Simulation summary

compound; system; method; remark; Arrhenius activation energy of molecular desorption (250 °C) [eV]; log10 of the rate constant of molecular desorption in s⁻¹ (150 °C); log10 of the rate constant of molecular desorption in s⁻¹ (250 °C); log10 of the rate constant of molecular desorption in s⁻¹ (350 °C); log10 of the rate constant of molecular desorption in s⁻¹ (450 °C)
clean amorphous HfO2; tricarbonyl(2,3-dimethylbutadiene)ruthenium adsorbed, lateral cell area: 1.19 nm²; transition-state theory on rev-vdW-DF2//r2SCAN+rVV10; "this method missed its lab check on desorption; one patch of a glass that a learned potential made"; 0.92; 7.8; 9.9; 11.3; 12.3